We ran transition-state theory on rev-vdW-DF2//r2SCAN+rVV10 on the etch step (*Si)3Si• + NF3(g) → (*Si)3SiF + NF2(g) (the dangling bond taking F from NF3) on Si(111), with one F on each top Si atom (1.15 nm² cell) (remark: r2SCAN+rVV10 missed its lab check on barriers; semilocal DFT tends to lower or remove radicals' barriers) and found that its log10 of the rate in s⁻¹ at which a free site reacts over the barrier with the gas at 1 Torr, 25 °C is 4.1, its log10 of the rate in s⁻¹ at which a free site reacts over the barrier with the gas at 1 Torr, 250 °C is 3.6 and its log10 of the rate in s⁻¹ at which a free site reacts over the barrier with the gas at 1 Torr, 600 °C is 3.5.

When the etch step (*O)2SiF(OH) + HCl(g) → (*O)2SiClF + H2O(g) (HCl replacing OH) on α-quartz SiO2(0001) with 9.7 geminal silanols per nm² (1.44 nm² cell) is calculated with transition-state theory on HSE06-D3(BJ)//r2SCAN+rVV10 with a CCSD(T) cluster correction (remark: r2SCAN+rVV10 missed its lab check on barriers), the log base 10 of the number of barrier crossings per second per open site from the gas at 25 °C and 1 Torr is -17.3, the log base 10 of the number of barrier crossings per second per open site from the gas at 250 °C and 1 Torr is -9.1, the log base 10 of the number of barrier crossings per second per open site from the gas at 600 °C and 1 Torr is -4.7, the log₁₀ of the surface reaction rate constant k (s⁻¹) from the adsorbed state at 25 °C is -11.0 and the log₁₀ of the surface reaction rate constant k (s⁻¹) from the adsorbed state at 250 °C is -1.3.